Calculated properties

| formula | system | functional | minimum Zr(molecule)–N(surface) distance [angstrom] | minimum N(molecule)–Ti(surface) distance [angstrom] | relative lengthening of the molecule's most elongated Zr-N bond upon adsorption [%] | net Bader charge of the adsorbed molecule [e] |
|---|---|---|---|---|---|---|
| clean TiN(100) | tetrakis(dimethylamido)zirconium adsorbed, 1.16 nm² cell | r2SCAN+rVV10 | 2.33 | 2.27 | 8 | -0.29 |